With HSE06 on r2SCAN geometries, we obtain for a Ga atom (with a share of the trapped electrons; neighbours O at 1.83, 1.92 and 1.96 Å; nearest metal Ga at 2.51 Å; 1.61 Å from the defect) at an O vacancy (charge 0; the missing O was bonded to 3 Ga; nearest metals Ga at 1.6 Å, Ga at 1.6 Å, Ga at 2.7 Å, Ga at 3.1 Å and Ga at 3.6 Å) in Ga2O3 with an amorphous structure (remark: such values missed their lab check; a learned potential made the glass) a ⁷¹Ga quadrupole coupling constant (C_Q) of -29.2 MHz and an EFG asymmetry parameter η of 0.42.

With r2SCAN with semicore states, we obtain for an O atom (bonded to 3 In and 1 Zn at 2.05 to 2.24 Å) in amorphous In-Ga-Zn oxide (In:Ga:Zn = 5:1:6) (defect-free, quenched sample 6) (remark: such values missed their lab check; a learned potential made the glass) a ¹⁷O quadrupole coupling C_Q (eQV_zz/h) of 2.40 MHz.

Calculations on the reaction As-Se + H2 → As-H + H-Se of one molecule with one As-Se bond in amorphous-phase As2Se3 (at one 2.46 Å bond picked as typical, with the attacked As bonded to 3 Se, and the leaving Se to 1 Se and 1 As at an angle of 108° to the bond, before the molecule comes) with r2SCAN+rVV10 (remark: a learned potential made the glass) yield a net Bader charge of the arsenic atom under attack of 0.55 e and a Bader charge of the leaving selenium of -0.17 e.

Calculations on the band of the antisymmetric N-C stretch of CH3 bonded to N (mixed with the rock of CH3 bonded to N; the 2nd highest in wavenumber of 3 such; one mode per cell) at the reacting site after the step HfCp(NMe2)3 → Hf(C5H5)(NMe2)2* + NMe2* on bare Si(100), with buckled dimers (p(2×2)) (1.2 nm² cell) with rev-vdW-DF2 (remark: not checked against measurements; the product may have lower forms) yield an IR band intensity per simulation cell (electric field along the surface normal) of 9.4 km/mol.

Calculations on the reaction Ni(CH2CHCH2)(Cp)* + H* → Ni(CH2CHCH2)* + CpH* on Al/Ni-terminated NiAl(110) precovered with 10.7 H per nm² (0.94 nm² cell) with rev-vdW-DF2 (remark: this method missed its lab check on clean surfaces' barriers; the layer rearranges into a higher form than its reference, and a lower one may exist; the path may rise further; only an estimate, as no saddle converged) yield an activation barrier with respect to the separately adsorbed reactants of 1.23 eV.

With r²SCAN, we obtain for a Zn atom (bonded to 4 O; 3.88 Å from the defect) at interstitial H (charge -1; as H on metal; nearest metals Zn at 1.7 Å, Zn at 1.7 Å, Zn at 2.8 Å, Zn at 3.1 Å and Ga at 3.2 Å) in amorphous Ga-Zn oxide (Ga:Zn = 1:1) (remark: not checked against measurements; a learned potential made the glass; usually not the lowest form at this charge; without the cell's charged background, about 0.2 eV higher per unit of positive charge; with the core hole its sign may differ) a Zn 1s binding energy shift without final-state effects, relative to the Zn average in the defect-free film of 0.34 eV and an initial-state Zn 1s core-level binding energy shift relative to the same atom in the defect-free structure of 0.02 eV.

With HSE06, we obtain for Ge on Si's site near the interface of SiO2 on Si0.75Ge0.25(001) strained to Si (1.6 Å into the amorphous SiO2 from interface 2, at a site bonded to 4 O, Fermi level at the VBM of Si0.75Ge0.25, against Ge and Si) (remark: one site in one model; not checked against measurements) a defect formation energy in charge state 0 of 3.73 eV.

With r2SCAN+rVV10 on rescaled r2SCAN geometries, we obtain for a Br_i center in Al3Sc [Pm-3m] (most stable site, Br takes a site of Al and pushes that atom out, Br next to 9 Al and 4 Sc, host Al displaced off the lattice sites, Br taken from Br2 gas) (remark: not checked against measurements) a solution energy without ZPE correction of 4.10 eV and a ZPE-corrected solution energy (ZPE from r2SCAN) of 4.11 eV.